First-principles data

monoclinic Ca2SrBa8 in C2/m, No. 12 / r²SCAN / nearest-neighbour Ca–Ca distance: 3.86 Å / dNN(Ba–Ca): 4.15 Å / dNN(Ba–Sr): 4.31 Å
H3PO4 in P21/c / r2SCAN+rVV10 / Vzz at the P nucleus: -1.79 ×10²¹ V/m² / P quadrupolar asymmetry parameter ηQ: 0.49